{"formula": "Sr3Zn", "sg": "P4/mmm", "xc": "AM05", "density of states within about 0.2 eV of the Fermi energy [states/eV per atom]": 0.965, "mean Fermi velocity ⟨vF⟩ [10⁵ m/s]": 3.376}